Computed values

When a neutral aluminum-on-iridium antisite defect in AlIr2TaSr (No. 119) (25-atom supercell) is calculated with DFT (LDA), the density of states within about 0.4 eV of the Fermi level is 0.728 states/eV per atom.

When a neutral tungsten monovacancy (4-fold site) in W2AgYO8 (No. 12) (relative to the pure elements, supercell of 24 atoms) is calculated with DFT-PBEsol, the formation energy is 15.8 eV.

We ran hybrid DFT (HSE06) on a neutral hafnium monovacancy in Ni4HfMg (No. 216) (relative to the pure elements, supercell of 24 atoms) (remark: doubtful: it includes the strain energy of another functional's geometry) and found that its formation energy is 2.8 eV.

We ran hybrid DFT (HSE06) on SnNi2BaSb (No. 129) and found that its density of states within about 0.4 eV of the Fermi level is 0.457 states/eV per atom.

We ran DFT-PBEsol on PdTiGe (No. 189) and found that its density of states within about 0.4 eV of the Fermi level is 0.638 states/eV per atom.

When the (11-20) surface of HgGa4Sb4Te (R3m) (8.7 Å film) is calculated with DFT-PBEsol, the electron affinity is 4.1 eV.

We ran HISS on a neutral molybdenum-on-tellurium antisite defect (site 4 of 4) in Mo3TiTe8 (No. 25) (24-atom supercell) and found that its density of states within about 0.4 eV of the Fermi level is 0.272 states/eV per atom.

We ran DFT (r2SCAN) on Al2WV3C2 (No. 156) and found that its lattice constant a is 2.921 Å, its lattice constant c is 13.21 Å, its density is 7.057 g/cm³, its mean distance to the nearest neighbour is 2.202 Å and its shortest distance between two atoms is 2.005 Å.